Simulation summary

orthorhombic Al2AsB2In4Sb7 in Amm2; DFT-HSE06 (remark: doubtful: it includes the strain energy of another functional's geometry); energy of mixing from In2AlBSb4 and In2AlBAs4 in the Pmm2 structure: -7.334 meV/atom